r2SCAN predicts that Hf in P63/mmc (under (10-10)[-12-10] shear, all other stress components relaxed) has a separation of the neighboring hafnium atoms pulled apart most when sheared to 0% strain of 3.194 Å, a separation of the neighboring hafnium atoms pulled apart most when sheared to 1.4% strain of 3.214 Å, a separation of the neighboring hafnium atoms pulled apart most when sheared to 3.5% strain of 3.246 Å, a separation of the neighboring hafnium atoms pulled apart most when sheared to 7% strain of 3.308 Å, a separation of the neighboring hafnium atoms pulled apart most when sheared to 8.8% strain of 3.343 Å and a separation of the neighboring hafnium atoms pulled apart most when sheared to 10.5% strain of 3.381 Å.